the reaction SiH2Cl2* → SiHCl2* + H* on Ni-terminated δ-Ni2Si(100) (axes b < a < c) precovered with 22.9 Ni per nm² (1.05 nm² cell) was studied in RPBE//rev-vdW-DF2 (remark: the saddle is mainly another motion than the bond's breaking; it binds differently on the clean surface), where its change in transition-state energy from the clean surface, with both energies relative to the gas equals 1.01 eV.
cleavage of CoCl2* into CoCl* and Cl* on CoSi(100) with Co/Si termination and 8.5 preadsorbed Cl per nm² (supercell area of 1.17 nm²) was studied in rev-vdW-DF2 (remark: this method missed its lab check on clean surfaces' barriers; the barrier may be too high, as the path starts above the reactants' lowest state; the surface itself rearranges; the layer rearranges into a higher form than its reference, and a lower one may exist; only an estimate, as no saddle converged), where its change in transition-state energy from the clean surface, with both energies relative to the gas equals 3.41 eV.
Within optB88-vdW//rev-vdW-DF2, the reaction Ru(acac)2(CO)2* → Ru(acac)(CO)2* + acac* on Ru(0001) precovered with 23.9 B per nm² (1.59 nm² cell, acac: acetylacetonate) (remark: the same calculation in rev-vdW-DF2 missed its lab check on clean surfaces' barriers; the surface itself rearranges; the search may have missed a lower arrangement of the layer; only an estimate, as no saddle converged; the clean surface's value is doubtful; it binds differently on the clean surface) is found to have a change in transition-state energy from the clean surface, with both energies relative to the gas of 1.90 eV.
the reaction NiCp2* → Ni(Cp)* + (Cp)* on Ni/Si-terminated NiSi(111) precovered with 5.2 Cl per nm² (supercell area of 1.54 nm²) was studied in rev-vdW-DF2 (remark: this method missed its lab check on clean surfaces' barriers; the layer rearranges into a higher form than its reference, and a lower one may exist; the search may have missed a lower arrangement of the layer; DFT didn't follow the whole path; the clean surface's value is doubtful), where its change in transition-state energy from the clean surface, with both energies relative to the gas equals 0.81 eV.
the reaction (CH3)2NNH2* → N(CH3)2* + NH2* on Mo(110) precovered with 1.1 PhMe per nm² (1.75 nm² cell) was studied in r²SCAN+rVV10//rev-vdW-DF2 (remark: the same calculation in rev-vdW-DF2 missed its lab check on clean surfaces' barriers; the clean surface's cell may differ in width), where its change in transition-state energy from the clean surface, with both energies relative to the gas equals 0.24 eV.
the reaction Al(CH3)3* → Al(CH3)2* + CH3* on Al/Ir-terminated IrAl(110) precovered with 7.8 Cl per nm² (supercell area of 1.02 nm²) was studied in RPBE//rev-vdW-DF2 (remark: the layer rearranges into a higher form than its reference, and a lower one may exist; the clean surface was searched harder than the layer; only an estimate, as no saddle converged; it binds differently on the clean surface; the clean surface's value is doubtful), where its change in transition-state energy from the clean surface, with both energies relative to the gas equals 1.39 eV.
Within rev-vdW-DF2, the reaction AlH(CH3)2* → AlH(CH3)* + CH3* on Al-terminated θ-CuAl2(001) precovered with 1.1 iPr-amd per nm² (1.83 nm² cell, iPr-amd: N,N'-diisopropylacetamidinate) (remark: this method missed its lab check on clean surfaces' barriers; the clean surface's cell may differ in width) is found to have a change in transition-state energy from the clean surface, with both energies relative to the gas of 0.01 eV.
Within rev-vdW-DF2, the reaction Al(CH3)3* → Al(CH3)2* + CH3* on Al/Rh-terminated RhAl(110) precovered with 15.8 Al per nm² (1.01 nm² cell) (remark: this method missed its lab check on clean surfaces' barriers; the surface itself rearranges; the clean surface's value is doubtful) is found to have a change in transition-state energy from the clean surface, with both energies relative to the gas of 0.43 eV.
Within r²SCAN+rVV10//rev-vdW-DF2, the reaction Zn(C2H5)2* → Zn(C2H5)* + C2H5* on Ir(111) precovered with 3.1 acac per nm² (1.61 nm² cell, acac: acetylacetonate) (remark: the same calculation in rev-vdW-DF2 missed its lab check on clean surfaces' barriers; the layer has a lower arrangement that the search missed; the layer rearranges into a higher form than its reference, and a lower one may exist; the search may have missed a lower arrangement of the layer; getting through the layer probably has a higher barrier; it binds differently on the clean surface; the clean surface's cell may differ in width) is found to have a change in transition-state energy from the clean surface, with both energies relative to the gas of 1.99 eV.
the elementary step Si3H8* → SiH3SiHSiH3* + H* on the Si-terminated (111) surface of NiSi2 at a preadsorbed Si coverage of 15.6 nm⁻² (supercell area of 1.15 nm²) was studied in rev-vdW-DF2 (remark: this method missed its lab check on clean surfaces' barriers; it binds differently on the clean surface), where its change in transition-state energy from the clean surface, with both energies relative to the gas equals 0.24 eV.
Within r²SCAN+rVV10//rev-vdW-DF2, the elementary step RuF5* → RuF4* + F* on the Al termination of RuAl(100) at 14.9 nm⁻² H precoverage (supercell area of 1.07 nm²) (remark: the same calculation in rev-vdW-DF2 missed its lab check on clean surfaces' barriers; the layer rearranges into a higher form than its reference, and a lower one may exist; the clean surface's value is doubtful) is found to have a change in transition-state energy from the clean surface, with both energies relative to the gas of -1.01 eV.
the reaction chd* → cyclo[CH2CHCHCHCHCH]* + H* on Rh(111) precovered with 11.9 H per nm² (1.01 nm² cell, chd: 1,3-cyclohexadiene) was studied in optB88-vdW//rev-vdW-DF2 (remark: the same calculation in rev-vdW-DF2 missed its lab check on clean surfaces' barriers; the clean surface's value is doubtful), where its change in transition-state energy from the clean surface, with both energies relative to the gas equals 0.71 eV.
the reaction Al(CH3)3* → Al(CH3)2* + CH3* on Al-terminated Al3Ta(110) precovered with 8.6 CH3O per nm² (1.4 nm² cell) was studied in rev-vdW-DF2 (remark: this method missed its lab check on clean surfaces' barriers; the layer has a lower arrangement that the search missed; the saddle has no imaginary mode on a rigid slab; the surface itself rearranges; the layer rearranges into a higher form than its reference, and a lower one may exist; the clean surface was searched harder than the layer; getting through the layer probably has a higher barrier; it binds differently on the clean surface; the clean surface's value is doubtful), where its change in transition-state energy from the clean surface, with both energies relative to the gas equals 2.47 eV.
Within r²SCAN+rVV10//rev-vdW-DF2, Co(CO)3(NO)(ads) → Co(CO)3(ads) + NO(ads) on CoSi2(111) (Si termination, I precoverage 5.4 nm⁻²) (supercell area of 1.12 nm²) (remark: the same calculation in rev-vdW-DF2 missed its lab check on clean surfaces' barriers; the clean surface's value is doubtful; only an estimate, as no saddle converged) is found to have a change in transition-state energy from the clean surface, with both energies relative to the gas of 0.73 eV.
the elementary step Ti(CH3)Cl3(ads) + H(ads) → TiCl3(ads) + CH4(ads) on Al-terminated Al3Ti(110) at a precoverage of 17.1 H nm⁻² (supercell area of 1.4 nm²) was studied in RPBE//rev-vdW-DF2 (remark: the layer rearranges into a higher form than its reference, and a lower one may exist; the search may have missed a lower arrangement of the layer; it binds differently on the clean surface), where its change in transition-state energy from the clean surface, with both energies relative to the gas equals 1.21 eV.
Within rev-vdW-DF2, the elementary step Ti(CH3)Cl3* → TiCl3* + CH3* on the Si-terminated C54-TiSi2(111) slab bearing 5.9 I per nm² (supercell area of 1.36 nm²) (remark: this method missed its lab check on clean surfaces' barriers; the layer has a lower arrangement that the search missed; only an estimate, as no saddle converged; it binds differently on the clean surface) is found to have a change in transition-state energy from the clean surface, with both energies relative to the gas of 0.97 eV.
the SiH3N(CH3)2* → SiH2N(CH3)2* + H* step on IrSi(011) with Si termination, axes b < a < c, and 19.1 Ir per nm² preadsorbed (supercell area of 1.57 nm²) was studied in r²SCAN+rVV10//rev-vdW-DF2 (remark: the same calculation in rev-vdW-DF2 missed its lab check on clean surfaces' barriers; the saddle is mainly another motion than the bond's breaking; the clean surface's value is doubtful), where its change in transition-state energy from the clean surface, with both energies relative to the gas equals -0.07 eV.
the reaction Pt(CH3)3(Cp)* → Pt(CH3)2(Cp)* + CH3* on Si-terminated PtSi(011) (axes b < a < c) precovered with 15.8 Si per nm² (supercell area of 1.58 nm²) was studied in r²SCAN+rVV10//rev-vdW-DF2 (remark: the same calculation in rev-vdW-DF2 missed its lab check on clean surfaces' barriers; the surface itself rearranges; the search may have missed a lower arrangement of the layer; it binds differently on the clean surface), where its change in transition-state energy from the clean surface, with both energies relative to the gas equals 0.84 eV.
Within RPBE//rev-vdW-DF2, the elementary step SiH2Cl2* → SiH2Cl* + Cl* on the Si termination of Mo3Si(110) at 5.9 nm⁻² I precoverage (supercell area of 1.35 nm²) (remark: the saddle has no imaginary mode on a rigid slab; the layer rearranges into a higher form than its reference, and a lower one may exist; DFT didn't follow the whole path; it binds differently on the clean surface) is found to have a change in transition-state energy from the clean surface, with both energies relative to the gas of 3.52 eV.
the reaction SiH3CH3* → CH3* + SiH3* on Si-terminated TaSi2(10-12) precovered with 7.9 Br per nm² (1.53 nm² cell) was studied in rev-vdW-DF2 (remark: this method missed its lab check on clean surfaces' barriers; the layer has a lower arrangement that the search missed; the surface itself rearranges; the layer rearranges into a higher form than its reference, and a lower one may exist; may include a further rebuilding of the surface; the clean surface's value is doubtful), where its change in transition-state energy from the clean surface, with both energies relative to the gas equals 3.27 eV.
the reaction AlH3(N(CH3)3)* → AlH2(N(CH3)3)* + H* on Al/Ni-terminated NiAl(110) precovered with 2.4 dmap per nm² (1.64 nm² cell, dmap: 1-dimethylamino-2-propoxide) was studied in rev-vdW-DF2 (remark: this method missed its lab check on clean surfaces' barriers; the layer has a lower arrangement that the search missed; the clean surface's cell may differ in width), where its change in transition-state energy from the clean surface, with both energies relative to the gas equals 0.21 eV.
Within rev-vdW-DF2, the reaction Sc(MeCp)3* → Sc(cyclo[C(CH2)CHCHCHCH])(MeCp)2* + H* on Al/Sc-terminated Al3Sc(111) precovered with 15.3 Al per nm² (supercell area of 2.03 nm²) (remark: this method missed its lab check on clean surfaces' barriers; the surface itself rearranges; it binds differently on the clean surface) is found to have a change in transition-state energy from the clean surface, with both energies relative to the gas of 0.05 eV.
the reaction Ru(C6H6)* → Ru(cyclo[CCHCHCHCHCH])* + H* on Ru/Si-terminated CsCl-type RuSi(110) precovered with 14.4 Si per nm² (supercell area of 0.97 nm²) was studied in rev-vdW-DF2 (remark: this method missed its lab check on clean surfaces' barriers; the surface itself rearranges; the barrier may be too low, as DFT didn't follow the whole path; it binds differently on the clean surface), where its change in transition-state energy from the clean surface, with both energies relative to the gas equals -0.46 eV.
the elementary step SiHCl3* → SiCl3* + H* on NbSi2(10-12) (Si termination) with CH3 pre-adsorbed at 7.8 per nm² (supercell area of 1.53 nm²) was studied in r²SCAN+rVV10//rev-vdW-DF2 (remark: the same calculation in rev-vdW-DF2 missed its lab check on clean surfaces' barriers; the surface itself rearranges; the layer rearranges into a higher form than its reference, and a lower one may exist; may include a further rebuilding of the surface; the saddle is mainly another motion than the bond's breaking; the clean surface's value is doubtful), where its change in transition-state energy from the clean surface, with both energies relative to the gas equals 1.18 eV.
Within rev-vdW-DF2, the reaction Co(CO)(NO)* → Co(NO)* + CO* on Al/Co-terminated CoAl(110) precovered with 11.0 O per nm² (0.91 nm² cell) (remark: this method missed its lab check on clean surfaces' barriers; the surface itself rearranges; the program warned about an electronic state; it binds differently on the clean surface) is found to have a change in transition-state energy from the clean surface, with both energies relative to the gas of 1.09 eV.